Calculated properties

| formula | functional | remark | result |
|---|---|---|---|
| YSb on ZnSe(001) | r2SCAN with HSE06 band edges | this method failed a lab check: a barrier's change between two contacts on one III–V crystal; this method failed a lab check: a barrier's change between two nitrides or other such compounds on Si or Ge | electron injection barrier -0.11 eV; hole injection barrier 2.40 eV |
| P-6m2 LiPd (10-11) on top of Fd-3m YIr2 (111) | r2SCAN+rVV10 | - | work per unit area to separate the interface into two free surfaces 3.33 J m⁻²; minimum distance across the interface d_min 2.55 Å |
| VIr/α-Ga2O3 (11-20) interface | r2SCAN | - | interfacial energy per unit area (γ_int) -0.75 J m⁻² |
| C2/c Ba2ZnO3 (001) covered by P63/mmc La (0001) | r2SCAN+rVV10 with HSE06 band edges | this method failed a lab check: a barrier's change between two metals on one substrate | electron injection barrier 0.17 eV; hole injection barrier 4.30 eV |
| P-3m1 BaMg2P2 (10-11) on top of C2/c SrSiO3 (11-1) | r2SCAN+rVV10 | - | work per unit area to separate the interface into two free surfaces 0.56 J m⁻²; minimum distance across the interface d_min 1.92 Å; interface dipole 0.24 eV |
| I-42d AgGaS2 (103)/I-42d AgAlS2 (103) interface, coincidence cell 4 | r2SCAN+rVV10 | not checked against measurements | valence band offset ΔEv (positive if lower in the substrate) 0.25 eV; conduction band offset ΔEc (positive if lower in the substrate) -0.69 eV |
| ScRh3 on InAs(001) | r2SCAN with HSE06 band edges | this method failed its lab check | electron injection barrier -0.26 eV; hole injection barrier 0.51 eV |
| In0.875Ga0.125As0.5625P0.4375/InP on InP(001) | HSE06 + SOC | - | conduction band offset ΔEc (positive if lower in the first layer) 0.253 eV; valence band offset ΔEv (positive if lower in the second layer) 0.323 eV; computed band gap of the first layer 0.808 eV; computed band gap of the second layer 1.384 eV |
| P63/mmc AgAlO2 (10-10) on top of Cmc21 BaMgF4 (010) | r2SCAN+rVV10 | - | work per unit area to separate the interface into two free surfaces 0.65 J m⁻²; minimum distance across the interface d_min 2.21 Å; interface dipole 1.03 eV |
| Imm2 Cu2SnTe3(010) on Pmc21 AlInN2(100) [wurtzite (11-20)] | r2SCAN+rVV10 with HSE06 band edges | this method failed a lab check: a barrier's change between two metals on one substrate | electron injection barrier 0.66 eV; hole injection barrier 1.85 eV |
| GaSb–AlN interface | dielectric-dependent PBE0 | a learned potential made the glass; this method failed its lab check | computed Eg (insulator) 3.638 eV |
| P63mc InN (10-10)/R-3m Ba3Nb2O8 (0001) interface | r2SCAN+rVV10 with HSE06 band edges | - | valence band offset ΔEv (positive if lower in the substrate) 2.63 eV; conduction band offset ΔEc (positive if lower in the substrate) -2.87 eV |
| P63mc GaN (11-20) covered by Fd-3m ZrMo2 (100) | r2SCAN+rVV10 with HSE06 band edges | this method failed a lab check: a barrier's change between two metals on one substrate | electron injection barrier 1.03 eV; hole injection barrier 2.17 eV |
| Pnma TiSi(110) on F-43m TmNiSb(110) | r2SCAN+rVV10 | - | minimum distance across the interface d_min 2.36 Å; interface dipole 0.48 eV |
| P-4m2 AlInP2 (100) [zincblende (110)]/F-43m CuBr (110) interface | r2SCAN+rVV10 with HSE06 band edges | this method missed its lab check | valence band offset ΔEv (positive if lower in the substrate) 0.21 eV; conduction band offset ΔEc (positive if lower in the substrate) 0.21 eV |
| Sb (0001)–C (0001) (graphite type) interface | r2SCAN+rVV10 | - | interfacial separation 3.68 Å |
| I4/mmm Ba4Sb2O (001) on top of P63/mmc WS2 (0001) | r2SCAN+rVV10 | - | work per unit area to separate the interface into two free surfaces 0.46 J m⁻²; minimum distance across the interface d_min 3.29 Å; interface dipole -0.99 eV |
| I-42d SiO2 (001)/P-43m Cu3NbSe4 (100) interface | r2SCAN+rVV10 with HSE06 band edges | - | valence band offset ΔEv (positive if lower in the substrate) -3.75 eV; conduction band offset ΔEc (positive if lower in the substrate) 1.92 eV |
| CuAu(101) on TiO2(101) (anatase structure) | r2SCAN+rVV10 with HSE06 band edges | - | electron injection barrier 0.25 eV |
| Ga (010)–ilmenite-type ZnTiO3 (10−14) interface | r2SCAN+rVV10 | this method failed a lab check: a work of adhesion's change between two substrates | reversible work per unit area to separate the interface into two free surfaces 0.85 J m⁻²; adhesion work (no more than twice the surface energy of the metal) 0.85 J m⁻²; contact angle 111 degrees |
| P63/mcm Sc5Ge3 (10-10) on top of R-3 CaSnO3 (01-12) | r2SCAN+rVV10 | this method failed a lab check: work of separation | work per unit area to separate the interface into two free surfaces 3.04 J m⁻² |
| Fm-3m LaMg3 (110) on top of R-3m Sb2Te3 (0001) | r2SCAN+rVV10 | - | minimum distance across the interface d_min 2.68 Å; interface dipole -0.76 eV |
| Pnma HfSi (110) on top of Ia-3 Gd2O3 (110) | r2SCAN+rVV10 | - | minimum distance across the interface d_min 1.75 Å; interface dipole 2.51 eV |
| C2/m Ni3Sn4 (001) on top of P-4m2 Ga2AsP (001) [zincblende (100)] | r2SCAN+rVV10 | - | minimum distance across the interface d_min 2.29 Å; interface dipole -0.13 eV |
| P-4m2 Ga2AsP(112) [zincblende (110)] on P-4m2 InGaP2(100) [zincblende (110)], fit 4 | r2SCAN+rVV10 with HSE06 band edges | not checked against measurements | valence band offset ΔEv (positive if lower in the substrate) 0.18 eV; conduction band offset ΔEc (positive if lower in the substrate) 0.16 eV |
| Ti5Sn3/GaN (0001) interface | r2SCAN with HSE06 band edges | this method failed its lab check | electron injection barrier 0.19 eV; hole injection barrier 2.96 eV |
| Pd (001)–α-MoB-type MoB (110) interface | r2SCAN+rVV10 | - | reversible work per unit area to separate the interface into two free surfaces 4.11 J m⁻²; adhesion work (no more than twice the surface energy of the metal) 4.11 J m⁻²; contact angle 16 degrees; interfacial separation 1.54 Å |
| TiSb/Ga2AsSb (110) interface | r2SCAN | - | interfacial energy per unit area (γ_int) 0.58 J m⁻² |
| Al0.875Ga0.125N/Al0.3125Ga0.6875N heterostructure on AlN(0001) | HSE06 + SOC | this method failed a lab check: barrier for holes | valence band offset ΔEv (positive if lower in the second layer) -0.574 eV |
| Sc on AlGaAs2(110) | r2SCAN | - | interfacial energy per unit area (γ_int) -2.23 J m⁻² |
| Ru2Si on Si(001), with segregated Ga | r2SCAN | - | interfacial energy per unit area (γ_int) -0.19 J m⁻² |
| P-3m1 Sb2Te (0001) on top of P63/mmc WS2 (0001) | r2SCAN+rVV10 | - | minimum distance across the interface d_min 3.54 Å; interface dipole -0.18 eV |